[HISS+SOC] Ag2Pt2AlGa [Pm, no. 6]: density of states N(E) averaged over approximately EF ± 0.4 eV = 0.193 states/eV per atom
[r2SCAN] (0 0 1)-oriented Sc3Se2S surface [Immm, no. 71], slab thickness = 5.7 Å: average nearest-neighbor distance = 2.579 Å, extent of the slab's atomic coordinates along the surface normal = 4.027 Å, shortest interatomic distance = 2.460 Å
[PET-OMat-S (machine-learned potential)] Mg3Pb5S8 [Amm2, no. 38], Be-for-Mg substitution (site 1 of 2), sublattice concentration 1/6: substitutional energy = 1.64 eV
[vdW-DF-cx] Zn4HgSeTe4 [P1, no. 1]: reciprocal of the direction-averaged inverse hole effective mass = 0.167 m₀
[HSE06] SrCaSi [F-43m, no. 216]: computed minimum vertical band gap = 0.915 eV
[HSE12] Pt2Cu [I4/mmm], (001) surface, 16.7 Å film: density of states N(E) averaged over approximately EF ± 0.2 eV = 0.574 states/eV per atom
[optB88-vdW] CaPt2AlSi [P4/nmm], (100) surface, 4.1 Å film (remark: doubtful: it includes the strain energy of another functional's geometry): surface energy per unit area = 1.25 J m-2
[r2SCAN] Mg3Pd3In [R-3m, no. 166], Au-for-Pd substitution, sublattice concentration 1/12: density of states N(E) averaged over approximately EF ± 0.4 eV = 0.349 states/eV per atom